When one H sitting in an O vacancy of amorphous In-Ti oxide having In:Ti = 5:1 (site-averaged) is calculated with r²SCAN (remark: a learned potential made the glass; not checked against measurements; in r2SCAN it would probably ionise first at some sites), the easiest single-hop barrier for conversion of metal-bound hydrogen to hydroxyl, charge state +1 is 1.11 eV and the lowest barrier for a single H hop between metal atoms, charge state +1 is 1.41 eV.
We ran HSE on F interstitial in an amorphous In-Zn mixed oxide (In:Zn = 1:3 by moles of metal) (site-averaged) (remark: a learned potential made the glass; not checked against measurements; a lower hop is often missed; one hop doesn't show how mobile it is) and found that its minimum F jump barrier, charge state -1 is 0.80 eV.
When a molecule of H2 occupying an interstice of the amorphous InGaZnO4 network (averaged over sites neighbouring voids) is calculated with r²SCAN (remark: a learned potential made the glass; not checked against measurements), the minimum E_a for one intersite jump of H2 (q = 0) is 0.81 eV.
We ran HSE on V_O in a-In-W-O (In:W = 14:1) (mean value for 3 oxygen sites, each 1-fold coordinated by indium) (remark: a learned potential made the glass; not checked against measurements) and found that its minimum activation energy for a single vacancy jump, charge state +2 is 0.72 eV.
When V_O in a-In-La-O (In:La = 5:1) (site-averaged) is calculated with HSE (remark: a learned potential made the glass; not checked against measurements), the minimum activation energy for a single vacancy jump, charge state +2 is 0.36 eV.
We ran HSE on O-vacancy defect in a-In-Ga-Zn-O of metal composition In:Ga:Zn = 1:2:1 (atomic) (4-site average, 2 Ga + 1 Zn around O) (remark: a learned potential made the glass; not checked against measurements) and found that its minimum activation energy for a single vacancy jump, charge state +2 is 0.80 eV.
We ran HSE06 (relaxed in HSE06) on interstitial O in amorphous In-Ga oxide (In:Ga = 1:5) (mean over sites) (remark: a learned potential made the glass; not checked against measurements; a lower hop is often missed) and found that its lowest single-hop barrier (charge -2, the spare oxide ion moves on) is 0.89 eV.
When interstitial molecular H2 in amorphous In-Ga-Zn-O with In:Ga:Zn of 3:2:1 (averaged over sites neighbouring voids) is calculated with DD-PBE0 (remark: a learned potential made the glass; not checked against measurements), the minimum E_a for one intersite jump of H2 (q = 0) is 0.91 eV.
When Cl_O in amorphous In-Ga oxide (In:Ga = 2:1) (site-averaged) is calculated with r²SCAN (remark: a learned potential made the glass; not checked against measurements; a lower hop is often missed; one hop doesn't show how mobile it is), the minimum Cl jump barrier, charge state +1 is 1.62 eV.
When H interstitial in an amorphous Sn-Zn mixed oxide (Sn:Zn = 1:1 by moles of metal) (site-averaged) is calculated with r²SCAN (remark: a learned potential made the glass; not checked against measurements), the minimum activation energy for a single proton jump to another O, charge state +1 is 0.64 eV.
When interstitial molecular N2 in amorphous In-Ga-Zn-O with In:Ga:Zn of 2:1:1 (averaged over sites neighbouring voids) is calculated with DD-PBE0 (remark: a learned potential made the glass; not checked against measurements; a lower hop is often missed; one hop doesn't show how mobile it is), the minimum E_a for one intersite jump of N2 (q = 0) is 1.80 eV.
When V_O in a-In-Nb-O (In:Nb = 5:1) (site-averaged) is calculated with DD-PBE0 (remark: a learned potential made the glass; not checked against measurements), the minimum activation energy for a single vacancy jump, charge state +2 is 0.55 eV.
When chlorine substituting for oxygen in amorphous indium gallium zinc oxide (In:Ga:Zn = 4:2:3) (site-averaged) is calculated with DD-PBE0 (remark: a learned potential made the glass; not checked against measurements; a lower hop is often missed; one hop doesn't show how mobile it is), the minimum Cl jump barrier, charge state +1 is 1.55 eV.
We ran HSE on H_i defect in amorphous In-Al-Zn oxide, cation ratio In:Al:Zn = 3:1:2 (site-averaged) (remark: a learned potential made the glass; not checked against measurements; in r2SCAN it would probably ionise first at some sites; a larger cell would probably lower r2SCAN's barrier at most sites) and found that its easiest single-hop barrier for conversion of metal-bound hydrogen to hydroxyl, charge state -1 is 1.15 eV.
We ran HISS on H interstitial in an amorphous In-Sc mixed oxide (In:Sc = 5:1 by moles of metal) (site-averaged) (remark: a learned potential made the glass; not checked against measurements) and found that its minimum activation energy for a single proton jump to another O, charge state +1 is 0.72 eV.
When interstitial molecular N2 in amorphous In-Ga-Zn-O with In:Ga:Zn of 1:1:2 (averaged over sites neighbouring voids) is calculated with DD-PBE0 (remark: a learned potential made the glass; not checked against measurements; a lower hop is often missed; one hop doesn't show how mobile it is), the minimum E_a for one intersite jump of N2 (q = 0) is 1.97 eV.